{"formula": "Na3TaO4", "sg": "C2/c", "xc": "r2SCAN", "magnetic moment per atom [μ_B/atom]": 0.00}